{"formula": "the reaction HCOOH* → CHOH* + O* on Ru(0001) precovered with 5.9 CH3 per nm²", "case": "1.02 nm² cell", "xc": "RPBE//rev-vdW-DF2", "remark": "not checked against measurements; an adsorbed state may be short-lived", "surface reaction energy ΔE, each adsorbate in its own cell [eV]": 0.27}
{"formula": "Al2O3 on As-terminated In0.5Ga0.5As(001)", "case": "As atom (bonded to 1 O at 1.79 Å, 1 Ga at 2.56 Å and 1 In at 2.70 Å; bonded to the added O; 0.9 Å into the In0.5Ga0.5As from the interface) at an As dangling bond (backed by one As, one Ga and one In) with O in place of the As (charge 0; 1.5 Å into the In0.5Ga0.5As from the interface) in a stack", "xc": "HSE06 ΔSCF", "remark": "atoms' shifts narrowly missed their lab check; one small model of the interface; the alloy is an ordered stand-in", "ΔEB(As 3d) with respect to the mean EB inside the In0.5Ga0.5As without the defect [eV]": 0.38}
{"formula": "hydroxylated hexagonal La2O3(0001) surface with 10.0 OH/nm²", "case": "band of the Hf-O stretch of O bonded to Hf and three La (mixed with the La-O stretch of O bonded to Hf and three La; one mode per cell) at the reacting site before the step O-H* + O-HfCl3* → (O)2HfCl2* + HCl (earlier: HfCl4 binds at O-H and loses Cl as HCl), computational cell 1.2 nm² in area", "xc": "DFT-PBEsol", "remark": "not checked against measurements; one of several forms of this termination; rough, from few k-points", "infrared band strength per cell, summed over the two in-plane axes [km/mol]": 48}
{"formula": "single F-for-O substitution in an amorphous oxide with cation composition In:Ga:Zn = 1:4:1", "case": "O site originally coordinated by three Ga at 1.82, 2.03 and 2.18 Å and one In at 2.34 Å", "xc": "HISS", "remark": "a learned potential made the glass; not checked against measurements; one site in one model", "(1+/1-) thermodynamic transition level below the conduction band edge [eV]": 0.06}
{"formula": "the gas-phase protolysis B(CH3)3 + CH3CH2OH → B(CH3)2(OCH2CH3) + CH4", "xc": "ωB97X-D3(BJ)", "distance between the B and C atoms of the reacting bond in the first reactant [angstrom]": 1.58, "B-C Mayer BO (reacting bond, reactant 1)": 1.19, "q_Hirshfeld(B) in the first reactant [e]": 0.20, "length of the reacting H–O bond in the second reactant [angstrom]": 0.96, "Mayer's bond order for the reacting hydrogen-oxygen bond in the second-listed reactant": 0.98}
{"formula": "defect complex of an oxygen vacancy and an added hydrogen atom near the a-ZrO2/a-Al2O3 heterointerface", "case": "5.2 angstroms inside the Al2O3 (amorphous) from interface 1", "xc": "hybrid DFT (HSE06)", "remark": "one site in one model; not checked against measurements", "hydrogen binding energy (positive when bound, relative to the free atom) for a charge-conserving reaction at q = 0 [eV]": 2.00}
{"formula": "Al-site-doped AlN (P63mc, [B]/([B]+[Al]) = 2.78%, N_B = 1.3×10²¹ cm⁻³)", "case": "periodic dopants in charge state q = 0, undoped lattice parameters from r2SCAN, w/o SOC", "xc": "TASK on r²SCAN geometries", "remark": "not checked against measurements", "free-carrier-to-dopant ratio n_free/N_dop (carriers in host bands)": 0.00}
{"formula": "gaseous Pt(OOH)F5", "xc": "r²SCAN-D4//ωB97X-D3(BJ)", "remark": "the singlet is spin-contaminated, so the true gap may be twice this; a species has a lower, rearranged form; strong spin-orbit coupling is left out", "S–T gap (E_singlet − E_triplet) [kJ mol⁻¹]": 4.7}
{"formula": "reaction Al(C2H5)2(acac)* → Al(C2H5)2* + acac* on Al/Cu-terminated η2-CuAl(001) (axes b < c < a)", "case": "acac: acetylacetonate", "xc": "RPBE//rev-vdW-DF2", "remark": "this method puts whole depositions too far uphill", "surface reaction energy ΔE, each adsorbate in its own cell [eV]": 0.32}
{"formula": "elementary step HCOOH* → CHOH* + O* on CH2CHCH2-covered Ir(111) with 2.9 preadsorbed CH2CHCH2 per nm²", "case": "slab area 1.03 × 10⁻¹⁴ cm² per cell", "xc": "optB88-vdW//rev-vdW-DF2", "remark": "the same calculation in rev-vdW-DF2 missed its lab check on clean surfaces' barriers", "barrier height from the adsorbed reactant to the transition state [eV]": 1.00, "reverse Ea relative to isolated adsorbed products [eV]": 0.69, "transition-state destabilization relative to the clean surface, both energies referenced to the gas (positive = less stable) [eV]": 0.15}
{"formula": "alpha-Al2O3", "sg": "R-3c", "case": "interstitial W, charge +2, spin 1, about S6 symmetry, nucleus: Al with 6 O at 1.81 to 2.00 Å, 2.89 Å from the atom with the most spin, mean of 6 alike", "xc": "DD-PBE0 on HSE06 geometries", "²⁷Al nuclear quadrupole coupling constant (NQCC) [MHz]": -2.83, "local spin population from Voronoi analysis [electrons]": 0.005}
{"formula": "bilayer of GaSe-type GaInTe2 (Te-In-Ga-Te from the bottom) on GaSe-type GaInTe2 (Te-Ga-In-Te from the bottom) in AbbA BaaB stacking", "case": "registry given bottom first, anions in caps", "xc": "rev-vdW-DF2", "remark": "not checked against measurements", "VBM relative to the vacuum level above [eV]": -5.161, "E_CBM − E_vac (top side) [eV]": -4.351}
{"formula": "organosilicate glass (SiCOH) with one methyl group to three Si (modelled as Si30C10O55H30)", "case": "reaction Si-CH3 + HBr → Si-Br + CH4 of one molecule with one Si-CH3 bond, at one 1.83 Å bond picked as typical, with the attacked Si bonded to 3 O and 1 C, and the leaving C to 3 H and 1 Si at angles of 110°, 110° and 112° to the bond, at the transition state", "xc": "r²SCAN+rVV10", "remark": "the glass is a bond-switching model", "imaginary wavenumber ν̃‡ with the spectator glass atoms fixed [1/cm]": 345, "internuclear distance r between the attacked silicon and the leaving carbon [angstrom]": 2.16, "separation between the Si under attack and the incoming molecule's Br [angstrom]": 2.95, "separation between the incoming molecule's Br and the transferred H [angstrom]": 1.92, "distance d(C–H) between the leaving and transferred atoms [angstrom]": 1.25}
{"formula": "(110) surface of MgF2", "case": "reaction Mg(SCH3)2* → Mg vacancy + Mg(SCH3)2(g) at a top Mg atom (originally bonded to 5 F), periodic surface cell, 1.58 nm² in area", "xc": "ωB97M-V//r²SCAN+rVV10", "remark": "not checked against measurements; a state may be metastable", "E_des(etch product) [eV]": 4.65}
{"formula": "P at the Σ13 (510)[001] symmetric tilt grain boundary in fcc Cu", "case": "A = 0.98 nm² per solute", "xc": "DFT-PBEsol", "remark": "only its sign in r2SCAN was checked against measurements", "Rice-Wang change in work of separation per solute atom, solute at its most stable site on either fracture surface (negative if embrittling) [eV]": -0.71}
{"formula": "a-InGaZnO4 (low density, 4.75 g/cc)", "case": "Ga atom (bonded to 4 O; 3.56 Å from the defect) at interstitial H (charge -1; as a hydroxyl; nearest metals In at 2.5 Å, Zn at 2.7 Å, Zn at 2.7 Å, In at 3.6 Å and Ga at 3.6 Å)", "xc": "HSE06 on r²SCAN geometries", "remark": "such values missed their lab check; a learned potential made the glass; metals trap two of the electrons, and in HSE06 such forms are almost never as stable as charge +1", "gallium-71 quadrupolar coupling C_Q [MHz]": -10.7}
{"formula": "the reaction Pt(acac)2(g) + 3/2 SiH(CH3)3(g) → Pt(s) + 3/2 SiH3OC(CH3)(CHC(CH3)(O))(g) + 1/2 CH3C(CH2)OH(g) + 5/2 C2H4(g) + 1/2 HCHO(g)", "case": "acac: acetylacetonate", "xc": "RPBE//rev-vdW-DF2", "remark": "this method missed its lab check, putting depositions too far uphill", "reaction energy (electronic) [eV]": 3.18, "free energy change of the reaction at 200 °C, 1 bar of each gas [eV]": 0.98, "free energy change of the reaction at 300 °C, 1 bar of each gas [eV]": 0.59, "free energy change of the reaction at 400 °C, 1 bar of each gas [eV]": 0.20}
{"formula": "cubic zirconium mononitride (ZrN)", "sg": "#225", "case": "B randomly substituted for N, 2.9 defects per 100 lattice sites, i.e. 6% of the N sublattice", "xc": "r²SCAN on PBEsol geometries", "Fermi-level DOS per atom [states/(eV atom)]": 0.33}
{"formula": "diamond-cubic germanium", "sg": "#227", "case": "Al_Ge-N_Ge associate, at the measured lattice, charge -1, spin 1/2, about Cs symmetry, nucleus: Al with 1 N at 1.90 Å and 3 Ge at 2.49 to 2.54 Å, part of the defect, 3.61 Å from the atom with the most spin", "xc": "DD-PBE0 on HSE06 geometries", "remark": "this charge is never the stable one; the isotropic part lacks core polarization", "²⁷Al Fermi contact coupling A_iso [MHz]": -3.48, "b(²⁷Al) = (A∥ − A_iso)/2 [MHz]": 0.79}
{"formula": "the reaction CH3CH2OH* → CH2CH2OH* + H* on Mo(110) precovered with 3.6 PF3 per nm²", "case": "1.12 nm² cell", "xc": "optB88-vdW//rev-vdW-DF2", "remark": "the same calculation in rev-vdW-DF2 missed its lab check on clean surfaces' barriers; any barrier to entering the layer is left out", "transition-state level on the energy profile, with the gas-phase reactant as zero [eV]": -0.63}
{"formula": "non-crystalline Si3N4 with surface concentrations [NH2] = 4.3 nm⁻² and [NH] = 4.3 nm⁻²", "case": "etch step (*N)2SiF2 + HF(g) + HF(g) → (*N)SiF3 + *NH + HF(g) (HF breaking the Si-N back bond, with a second HF as the proton's relay; once the site has reacted with 1 HF), at the Si atom initially bonded to two F (1.59, 1.60 Å) and two N (1.71, 1.73 Å), 1.71 Å bond cleaved, 1.16 nm² surface cell", "xc": "r²SCAN+rVV10", "remark": "its edge-sharing tetrahedra may be unusually reactive; one patch of a glass that a learned potential made; one site of one small amorphous model; the surface is metastable, as it has a lower form", "theoretical thin-slab band gap including surface states after the reaction step and removal of any gaseous product [eV]": 3.91}
{"formula": "cubic ruthenium monosilicide (RuSi)", "sg": "#221", "case": "C randomly substituted for Ru, 6.1 defects per 100 lattice sites, i.e. 12% of the Ru sublattice", "xc": "r²SCAN on PBEsol geometries", "remark": "the lattice partly rebuilt itself on relaxing", "estimated relative weight of Si states in the Fermi-level PDOS [%]": 15, "estimated relative weight of Ru states in the Fermi-level PDOS [%]": 82, "estimated relative weight of C states in the Fermi-level PDOS [%]": 4}
{"formula": "gaseous Fe(CO)4(PMe3)", "case": "name: tetracarbonyl(trimethylphosphine)iron", "xc": "ωB97M-V//ωB97X-D3(BJ)", "contribution of iron 3d atomic orbitals to the molecular orbital that loses an electron on vertical ionization [%]": 58, "contribution of carbon 2p atomic orbitals to the molecular orbital that loses an electron on vertical ionization [%]": 19, "contribution of oxygen 2p atomic orbitals to the molecular orbital that loses an electron on vertical ionization [%]": 15, "contribution of carbon 2s atomic orbitals to the molecular orbital that loses an electron on vertical ionization [%]": 4, "contribution from outside the free atoms' occupied shells to the orbital emptied by vertical ionisation [%]": 4, "RMS radius of the vertically ionized orbital [angstrom]": 1.6}
{"formula": "BiSbTe3", "sg": "P2/m", "case": "interstitial Mn, an ordered alloy, in the growth that favours it most, with chemical potentials relative to the elements of -1.04 eV for Mn", "xc": "r²SCAN+rVV10 with HSE06 band edges", "remark": "an unsure finite-size correction; a lower state may be missing; not checked against measurements", "formation energy in the +2 charge state with the Fermi level at the valence band maximum [eV]": 0.22, "defect formation enthalpy with the Fermi energy at midgap [eV]": 0.82}
{"formula": "GaEt3 adsorbed on amorphous HfO2 with 6.7 F per nm²", "case": "intact molecule, surface coverage 0.84 nm^-2", "xc": "ωB97M-V//r²SCAN+rVV10", "remark": "not checked against measurements; one small patch, and a learned potential made the glass; the surface is metastable, as it has a lower form", "adsorption energy E_ads (negative = exothermic) [eV]": -1.52}
{"formula": "cubic platinum dialuminide (PtAl2)", "sg": "#225", "case": "unsupported (110) film with a thickness of 0.42 nm, made, number of atomic layers: 2, T: 300 K, transport axis: [001]", "xc": "RPBE on rescaled r²SCAN geometries", "remark": "not checked against measurements", "G_ball/W [G₀/nm]": 5.79, "specific ballistic conductance Gb/A [×10¹⁵ S/m²]": 1.06, "(G_bal/A)/(G_bal/A)_bulk": 1.18, "conductivity normalised by its bulk value at the same constant τ": 0.790}
{"formula": "MgAl2O4 with an amorphous structure", "case": "one triplet O2 molecule, at the top of the barrier in one periodic cell's bottleneck, closest contact 1.90 Å between O of the gas and Al of the glass, opening centred 1.03 Å from the nearest atom of the undisturbed structure", "xc": "r²SCAN+rVV10", "remark": "a learned potential made the glass; bonds of the glass change; the search can miss sites where the gas takes an electron or reacts; for the intact gas, which may also react with the glass; the gas reacts beyond the saddle; the barrier is only a lower bound for its path; the gas is partly an ion, which semilocal DFT favours; some of the gas's spin passes to the glass; a lower path may be missing", "QTAIM charge of the molecule [e]": -1.00, "molecular spin moment ratio μ_mol/μ_free": 0.45, "internuclear distance of the molecule's bond [angstrom]": 1.359, "max. atomic displ. (host atoms) [angstrom]": 1.76, "glass deformation energy E_def [eV]": 4.21, "residual strain energy E_strain after removing the gas [eV]": 0.53}
{"formula": "zinc-blende SiGe", "sg": "F-43m", "case": "Au on Si's site, an ordered alloy, charge +1, spin 1, about C1 symmetry, nucleus: Si with 4 Ge at 2.38 to 2.41 Å, 3.96 Å from the atom with the most spin, mean of 2 alike", "xc": "hybrid DFT (HSE06)", "remark": "the ground state is unsure", "local spin population from Voronoi analysis [electrons]": 0.039, "site-projected net spin of s character (PAW sphere) [electrons]": 0.001, "integrated p spin density inside the atomic PAW sphere [electrons]": 0.012, "d-orbital spin population in the atom's PAW sphere [electrons]": 0.003}
{"formula": "substitutionally S-doped InAlP2 (P-4m2, 6.25% of P sites, 1.4×10²¹ cm⁻³)", "case": "ordered alloy, periodically repeated neutral dopants, lattice constants fixed at the undoped r2SCAN values, no SOC", "xc": "HSE06 on r²SCAN geometries", "remark": "not checked against measurements; the Fermi level is uncertain; the sampled k-points may miss some valleys", "height of the Fermi level above the conduction band bottom [eV]": 0.416}
{"formula": "wurtzite ZnO co-doped with Na (8.33% of cation sites) and Sc (8.33% of cation sites)", "case": "zero external stress, random alloy modelled by one Zn40Na4Sc4O48 SQS, no domain walls", "xc": "r²SCAN+rVV10", "remark": "not checked against measurements", "elastic constant C11 [GPa]": 189, "elastic constant C12 [GPa]": 123, "elastic constant C13 [GPa]": 106, "elastic constant C33 [GPa]": 163, "elastic constant C44 [GPa]": 35}
{"formula": "hexagonal tantalum mononitride (TaN)", "sg": "#187", "case": "point defect In_i", "xc": "PBEsol on r²SCAN geometries", "remark": "not checked against measurements; it pushes an atom of N off its site", "In defect formation energy (reference: elemental bulk In) [eV]": 15.14}
{"formula": "amorphous ternary oxide containing indium and gallium in a mole ratio of 2 to 1", "case": "In atom (with a share of the trapped electrons; neighbours O at 2.07, 2.12 and 2.22 Å; nearest metal In at 2.86 Å; 3.28 Å from the defect) at interstitial H (charge -1; as a hydroxyl; nearest metals In at 2.6 Å, In at 2.6 Å, In at 2.8 Å, In at 2.9 Å and In at 3.3 Å)", "xc": "LAK on r²SCAN geometries", "remark": "such values missed their lab check, which had only other elements; a learned potential made the glass; metals trap two of the electrons, and in HSE06 such forms are almost never as stable as charge +1", "¹¹⁵In NQCC (C_Q) [MHz]": 239, "electric-field-gradient (EFG) asymmetry η": 0.85}